DFT results

Calculations on the (0 1 0) face of SrGaTaO₅ (C2/c) (9.2 Å film) with N12-SX yield a computed smallest direct gap of 3.135 eV.